| Formula | Space group | Theory | Rigidity modulus [GPa] | Young's modulus (Y) [GPa] | Poisson's coefficient ν | D_calc [g/cc] | Bulk modulus of elasticity [GPa] | Ranganathan–Ostoja-Starzewski anisotropy index |
|---|---|---|---|---|---|---|---|---|
| Fe4SnSb12 | Im-3 | r2SCAN | 48.2 | 118 | 0.22 | 7.57 | 71.5 | 0.44 |